transition-state theory on rev-vdW-DF2//r2SCAN+rVV10 predicts that the reaction Ru(CO)3(dmbd·H)* + H2 → Ru(CO)2(dmbd·H)(H2)* + CO on amorphous WO3 with 4.1 OH per nm² (a model of tungsten's native oxide), carrying the product of O-H* + Ru(dmbd)(CO)3 → O-Ru(CO)3(dmbd·H)* (1.46 nm² cell, gas at 10 Pa) (remark: not checked against measurements; one patch of a glass that a learned potential made; with estimated vibrations) has a Arrhenius activation energy of desorption of the gaseous product (250 °C) of 0.14 eV and a log10 of the rate constant of desorption of the gaseous product in s⁻¹ (250 °C) of 11.9.
transition-state theory on HSE06-D3(BJ)//r2SCAN+rVV10 predicts that the reaction N-H* + Ir(MeCp)(chd) → N-Ir(chd)* + MeCpH (Ir(MeCp)(chd) = (1,3-cyclohexadiene)(methylcyclopentadienyl)iridium) on amorphous Si3N4 surface with 4.3 NH2 nm⁻² and 4.3 NH nm⁻² (1.16 nm² cell, gas at 10 Pa) (remark: r2SCAN+rVV10 missed its lab check on sticking probabilities; a higher saddle may lie on the way; includes a surface proton's move; its edge-sharing tetrahedra may be unusually reactive; one patch of a glass that a learned potential made; the slab has a lower form) has a log10 of the net rate per site in s⁻¹, ignoring competing reactions (150 °C) of -12.8, a log10 of the net rate per site in s⁻¹, ignoring competing reactions (250 °C) of -10.8, a log10 of the net rate per site in s⁻¹, ignoring competing reactions (350 °C) of -9.4 and a log10 of the net rate per site in s⁻¹, ignoring competing reactions (450 °C) of -8.4.
r2SCAN+rVV10 predicts that the reaction Ru(PhEt)(Et-chd) → Ru(PhEt)* + Et-chd* (Ru(PhEt)(Et-chd) = (1-ethyl-1,4-cyclohexadiene)(ethylbenzene)ruthenium) at a full inhibitor layer of acetylacetone (enol) (bound by Hacac → C5H7O2* + ½ H2; 2.7 per nm²) on bare Cu(111) surface (1.48 nm² cell) (remark: a spectator ligand has slipped on or left its metal; an unconfirmed saddle; the inhibitors move aside, over an unknown barrier) has a reacting Ru-C distance at the transition state (shortest of 4) of 2.10 Å, a reacting Ru-C distance at the transition state (longest of 4) of 2.82 Å, a reacting Ru-Cu distance at the transition state of 2.52 Å and a reacting C-Cu distance at the transition state of 2.64 Å.
r2SCAN+rVV10 gives the reaction MoO2Cl2 → MoOCl2* + O* on W(110) + (2×1)-O(3-fold hollow) at θ = 1/2 (1.13 nm² cell) (remark: a structure isn't fully relaxed) a Mo-O distance at the transition state (a bond that the reaction breaks) of 2.60 Å and a lower bound on the transition state's imaginary frequency of 119 cm-1.
transition-state theory on HSE06-D3(BJ)//r2SCAN+rVV10 gives the reaction Ru(tmm)(CO)3 → RuC7H6O3* (in which its C bonds to the surface's O; Ru(tmm)(CO)3 = tricarbonyl(trimethylenemethane)ruthenium) on bare amorphous HfO2 substrate (1.19 nm² cell, gas at 10 Pa) (remark: r2SCAN+rVV10 missed its lab check on sticking probabilities; one patch of a glass that a learned potential made) a log10 of the reverse rate constant in s⁻¹ (250 °C) of 6.7.
rev-vdW-DF2//r2SCAN+rVV10 predicts that the reaction ZrCl4 → ZrCl3* + Cl* at a full inhibitor layer of aniline (bound by aniline → C6H6N* + ½ H2; 4.5 per nm²) on bare TiN(100) (1.78 nm² cell) (remark: not checked against measurements; other bonds change too; the inhibitors move aside, over an unknown barrier; the top may be a constrained point on the way into the layer) has a transition-state energy (relative to the separated reactants) of 1.39 eV and a shift of the transition-state energy by the inhibitor (inhibited less uninhibited surface, each at its best site) of 3.36 eV.
transition-state theory on r2SCAN+rVV10 gives the reaction Ru(cymene)(chd·H)* + H2 → Ru(chd·H)(H2)* + cymene (with further changes of bonds) on amorphous SiO2 with 4.1 OH/nm² after O-H* + Ru(cymene)(chd) → O-Ru(cymene)(chd·H)* (1.45 nm² cell, gas at 10 Pa) (remark: not checked against measurements; a lower path may exist; one patch of a glass that a learned potential made; other bonds change too; the precursor's own reaction is doubtful; the saddle covers only part of the step; the slab has a lower form; with estimated vibrations) a log10 of the reverse rate constant in s⁻¹ (250 °C) of 8.6.
HSE06-D3(BJ)//r2SCAN+rVV10 predicts that the reaction O-H* + MoF6 → O-MoF5* + HF at a full inhibitor layer of butylphosphonic acid (bound by BuPO3H2 + OH* → PC4H10O3* + H2O; 5.4 per nm²) on amorphous Al2O3 film surface with an areal OH density of 7.2/nm² (1.11 nm² cell) (remark: not checked against measurements; from a constrained structure, not a true saddle; one patch of a glass that a learned potential made; the reference layer relaxed to a lower form; the slab has a lower form) has a shift of the transition-state energy by the inhibitor (inhibited less uninhibited surface, each at its best site) of 5.66 eV.
transition-state theory on r2SCAN+rVV10 predicts that the reaction MoO2Cl2 → MoO2Cl* + Cl* at a full inhibitor layer of (dimethylamino)trimethylsilane (bound by SiMe3(NMe2) → SiC3H9* + C2H6N*; 1.1 per nm²), less one molecule per cell, on Mo(110) + (2×1)-O(3-fold hollow) at θ = 1/2 (1.82 nm² cell, gas at 10 Pa) (remark: not checked against measurements; an unconfirmed saddle; the product can fall back, so it assumes a further step that takes 1 s; with estimated vibrations) has a log10 of the net rate per site in s⁻¹, ignoring competing reactions (250 °C) of -1.6, a log10 of the net rate per site in s⁻¹, ignoring competing reactions (400 °C) of -1.4 and a log10 of the net rate per site in s⁻¹, ignoring competing reactions (550 °C) of -1.3.
rev-vdW-DF2//r2SCAN+rVV10 gives tetrakis(dimethylamido)hafnium adsorbed on a full inhibitor layer of octylphosphonic acid (bound by OctPO3H2 → PC8H18O3* + ½ H2; 5.7 per nm²), less one molecule per cell, on bare Ru(0001) surface (1.57 nm² cell) (remark: not checked against measurements; the reference layer relaxed to a lower form) a molecular adsorption energy (negative if bound) of -0.63 eV.
r2SCAN+rVV10 predicts that the reaction MoO2Cl* + H2 → MoHO2* + HCl on wurtzite CoO(0001) with 5.7 bridging OH per nm² (a model of cobalt's native oxide), carrying the product of MoO2Cl2 → MoO2Cl* + Cl* (1.40 nm² cell) has a Bader charge of the reacting Mo atom at the transition state of 2.51 e and a Bader charge of the reacting Cl atom at the transition state of -0.53 e.
rev-vdW-DF2//r2SCAN+rVV10 predicts that the reaction O-H* + MoCl5 → O-MoCl4* + HCl at a full inhibitor layer of (dimethylamino)trimethylsilane (bound by SiMe3(NMe2) + H* → SiC3H9* + C2H7N; 2.7 per nm²) on amorphous MoO3 with 4.1 × 10¹⁴ OH/cm² (model of Mo native oxide) (1.46 nm² cell) (remark: not checked against measurements; a surface atom is drawn up, over an unknown barrier; from a constrained structure, not a true saddle; may be too low, as electrons probably enter the slab's coarsely sampled conduction band; one patch of a glass that a learned potential made; the true top may be higher) has a transition-state energy (relative to the separated reactants) of -0.22 eV, an activation barrier (from the adsorbed state) of 0.38 eV and a shift of the transition-state energy by the inhibitor (inhibited less uninhibited surface, each at its best site) of 0.00 eV.
transition-state theory on r2SCAN+rVV10 predicts that the reaction Ru(dmbd)(CO)3 → RuC9H10O3* (in which its C bonds to the surface's O; Ru(dmbd)(CO)3 = tricarbonyl(2,3-dimethylbutadiene)ruthenium) on amorphous InGaZnO4 with 6.9 OH per nm² (1.16 nm² cell, gas at 10 Pa) (remark: this method missed its lab check on sticking probabilities; one patch of a glass that a learned potential made; the slab has a lower form; with estimated vibrations) has a Arrhenius activation energy of the reaction from the adsorbed state (250 °C) of 0.92 eV, a log10 of the prefactor of the reaction from the adsorbed state in s⁻¹ (250 °C) of 11.7, a log10 of the rate constant of the reaction from the adsorbed state in s⁻¹ (250 °C) of 2.8, a log10 of the reverse rate constant in s⁻¹ (250 °C) of 6.4 and a log10 of the forward rate per site in s⁻¹, ignoring the reverse reaction (250 °C) of -3.2.